First-principles data

AlGa3P4 (P-43m, #215), interstitial B atom (B_i), ordered alloy by r²SCAN -> d_min(B–P), q = +3 1.97 Å, d_min(B–P), q = +1 1.88 Å, d_min(B–P), q = 0 1.88 Å, d_min(B–P), q = -1 1.82 Å